Computed values

GGA-PBEsol gives a neutral v(O) center (next to 3 Ti and 1 V) in monoclinic VTi2O5 [C2/c] (32 atoms per supercell, pure elements as reference) (remark: doubtful: it relaxed to a cell whose proportions differ from the given one's by over 8%) a ΔE_f of 5.44 eV.

r²SCAN gives a neutral Li(i) center in tetragonal Ag3LiI4 [I-42m] (32 atoms per supercell, pure elements as reference) a ΔE_f of 0.56 eV.

r²SCAN predicts that a neutral C(i) center in hexagonal GaNbTiC [P-6m2] (32 atoms per supercell, pure elements as reference) has a ΔE_f of 2.49 eV.

rev-vdW-DF2 gives a neutral B interstitial in Zr5NbC6 [C2/m] (36-atom cell, from the pure elements) (remark: doubtful: it includes the strain energy of another functional's geometry) a ΔE_f of 2.27 eV.

GGA-PBEsol predicts that a neutral V(Ca) center (site 1 of 2) in monoclinic ordered CaHf0.5Zr0.5Sb2 [P2/m] (32 atoms per supercell, pure elements as reference) has a ΔE_f of 3.24 eV.

r2SCAN+SOC predicts that a neutral V(Zn) center (site 2 of 4) in monoclinic Zn8CuHf3 [Cm] (36 atoms per supercell, pure elements as reference) (remark: doubtful: it includes the strain energy of another functional's geometry) has a ΔE_f of 1.81 eV.

r²SCAN predicts that a neutral Si(i) center in triclinic ordered Sn0.1Ge0.1Si0.8 [P1] (30 atoms per supercell, pure elements as reference) has a ΔE_f of 4.03 eV.

LDA predicts that a neutral V(As) center (next to 3 Ni) in hexagonal CuNiSr2As2 [P-6m2] (24 atoms per supercell, pure elements as reference) (remark: doubtful: it includes the strain energy of another functional's geometry) has a ΔE_f of 4.45 eV.

r2SCAN+SOC gives a neutral V(Ti) center in triclinic ordered TiMo4Ge1.5Si1.5 [P1] (32 atoms per supercell, pure elements as reference) (remark: doubtful: it includes the strain energy of another functional's geometry) a ΔE_f of 2.29 eV.

r²SCAN predicts that a neutral V(Si) center (site 2 of 6) in tetragonal Si5C [P-4m2] (supercell size: 48 atoms, chemical potential limit: C-rich) (remark: doubtful) has a ΔE_f of 2.64 eV.

HSE06 predicts that a neutral Mg(i) center in orthorhombic Ga2Zn6Mg [Immm] (27 atoms per supercell, pure elements as reference) (remark: doubtful: it includes the strain energy of another functional's geometry) has a ΔE_f of 0.39 eV.

LDA gives a neutral As(P) center (site 2 of 2) in monoclinic ordered GaP0.25As0.75 [Pm] (32 atoms per supercell, pure elements as reference) (remark: doubtful: it includes the strain energy of another functional's geometry) a ΔE_f of 0.10 eV.

r2SCAN+rVV10 gives a neutral Al-on-Pt antisite in Co2PtNiAl4 [R-3m] (32-atom cell, from the pure elements) (remark: doubtful: it includes the strain energy of another functional's geometry) a ΔE_f of 2.85 eV.

PET-OMat-S (machine-learned potential) gives a neutral Zr(Ti) center in tetragonal Ti2ZrHf3N6 [P4/mmm] (48 atoms per supercell, pure elements as reference) a ΔE_f of -0.10 eV.

GGA-PBEsol gives a neutral V(Bi) center in hexagonal BiAuSr [P6_3mc] (24 atoms per supercell, pure elements as reference) (remark: doubtful) a ΔE_f of 2.15 eV.

LDA gives a neutral Zn(Cu) center (site 3 of 3) in tetragonal Zn4Cu3Ag [P4/mmm] (32 atoms per supercell, pure elements as reference) (remark: doubtful: it includes the strain energy of another functional's geometry) a ΔE_f of 0.07 eV.

TM predicts that a neutral Sb(As) center (site 3 of 3) in monoclinic Ga7P3As3Sb [Cm] (42 atoms per supercell, pure elements as reference) (remark: doubtful: it includes the strain energy of another functional's geometry) has a ΔE_f of 0.65 eV.

MS0 predicts that a neutral V(Sr) center in monoclinic PtHfSr2O6 [C2/m] (30 atoms per supercell, pure elements as reference) (remark: doubtful: it includes the strain energy of another functional's geometry) has a ΔE_f of 7.75 eV.

PET-OMat-S (machine-learned potential) predicts that a neutral Se(As) center (site 2 of 2) in monoclinic BiY4As2Se [P2/m] (32 atoms per supercell, pure elements as reference) has a ΔE_f of -0.40 eV.

MACE-MPA-0 (machine-learned potential) predicts that a neutral K vacancy in K2Li2PbO4 [C2/m] (27-atom cell, from the pure elements) has a ΔE_f of 2.18 eV.

GGA-PBEsol predicts that a neutral V(Zn) center (site 2 of 2) in rhombohedral ordered Mg0.25Hg0.25Zn0.5Te [R3m] (32 atoms per supercell, pure elements as reference) has a ΔE_f of 2.14 eV.

HSE06 gives a neutral Cu(i) center in trigonal VInBaF6 [P3m1] (27 atoms per supercell, pure elements as reference) (remark: doubtful: it includes the strain energy of another functional's geometry) a ΔE_f of 2.86 eV.

r2SCAN+D3(BJ) gives a neutral Rb-on-La antisite in Rb2LaBiSe4 [P2/m] (32-atom cell, from the pure elements) a ΔE_f of 6.24 eV.

HSE06 gives a neutral V(Bi) center in cubic BiNiLa [F-43m] (24 atoms per supercell, pure elements as reference) (remark: doubtful: it includes the strain energy of another functional's geometry) a ΔE_f of 3.85 eV.